With DFT (PBEsol), we obtain for InTlF6 [No. 147] an energy difference ΔE with respect to the R-3 ordered configuration of -2.141 meV atom⁻¹.

With HSE06 hybrid DFT, we obtain for CdHfO3 [No. 146] (R3 ordered phase, 88% dissimilar pairs) an energy difference ΔE with respect to the R-3 ordered configuration of 32.46 meV atom⁻¹.